Simulation summary

According to HSE06, Nᵢ (q = 0) in platinum thallium phosphide Pt₅TlP [P4/mmm] (28-atom simulation cell) has a near-Fermi-level density of states (DOS, window half-width ≈ 0.4 eV) of 0.231 states/eV per atom. At the r2SCAN+D3(BJ) level, the rubidium sodium titanium fluoride Rb₂NaTiF₆ [Fm3̄m] (remark: doubtful: the cell's symmetry or starting geometry may have kept it from a lower structure) shows a near-Fermi-level density of states (DOS, window half-width ≈ 0.4 eV) of 0.420 states/eV per atom. At the HSE06 level, Br_P (6-fold site) in tungsten diphosphide (WP₂) [C2/m] (sublattice concentration 1/24) shows a near-Fermi-level density of states (DOS, window half-width ≈ 0.4 eV) of 0.224 states/eV per atom. According to BEEF-vdW, the cadmium mercury telluride CdHg₂Te₃ [F222] has a near-Fermi-level density of states (DOS, window half-width ≈ 0.4 eV) of 0.370 states/eV per atom.